formula & space group & case & method & remark & result \\
\hline
tetragonal BaFeP & P4/nmm & neutral $\mathrm{v_{Ba}}$, 24-atom simulation cell, with respect to the elemental phases & PBEsol & - & E$_f$ 2.18 eV \\
Heusler HfCu2Al & Fm-3m & neutral Cu vacancy, 32-atom cell, from the pure elements & r2SCAN+SOC & doubtful: it includes the strain energy of another functional's geometry & E$_f$ 0.66 eV \\
orthorhombic BiAsSe & Pnma & - & optB86b-vdW & - & electronic DOS in a window of about ±0.4 eV centered on the Fermi energy 0.106 states/eV per atom \\
B20 PtAl & P2$_1$3 & $\mathrm{Si_{Pt}}$, doped with 12.5% silicon & r2SCAN & - & lattice parameter a 4.908 Å; ⟨d⟩ from the doped site to its 7 NNs 2.744 Å; volumetric strain based on volume per atom 1.779 % \\
orthorhombic BaAuGe$_2$ & Cmcm & - & LDA & doubtful: it includes the strain energy of another functional's geometry & formation energy -0.61 eV/atom \\
cubic VCr$_3$Pt$_{12}$ & Im-3m & - & r2SCAN & - & electronic DOS in a window of about ±0.4 eV centered on the Fermi energy 0.981 states/eV per atom; spin polarization near the Fermi level 47.63 %; polycrystalline shear modulus in the Voigt-Reuss-Hill approximation 105.6 GPa; Hill-averaged Young's modulus 276.6 GPa; highest zone-center phonon frequency of the computed cell 217.3 cm⁻¹; maximum local spin moment 3.280 μ_B \\
tetragonal V$_5$Cr$_3$ & P4/mmm & (110) surface plane, film thickness 4.1 Å & HSE12s & doubtful & electronic DOS in a window of about ±0.2 eV centered on the Fermi energy 0.976 states/eV per atom \\
tetragonal Au$_3$AgIn$_5$ & I-4m2 & - & WC & doubtful: it includes the strain energy of another functional's geometry & formation energy -0.12 eV/atom \\
tetragonal V$_5$B$_2$Ge & I4/mcm & neutral $\mathrm{B_{i}}$, 32-atom simulation cell, with respect to the elemental phases & PBEsol & - & E$_f$ 1.36 eV \\
orthorhombic Cs$_4$N$_6$BrCl & Cmmm & - & HSE06 & - & ΔH$_{mix}$ relative to Cs$_2$N$_3$Br (P4/mbm) and Cs$_2$N$_3$Cl (P4/mbm) 1.302 meV/atom \\
tetragonal VPtGa & I4mm & (110) surface plane, film thickness 7.8 Å & HSE06 & doubtful: it includes the strain energy of another functional's geometry & surface energy γ 1.88 J m⁻² \\
InSeO3F & P-1 & - & HSE06 & - & computed energy gap 4.74 eV \\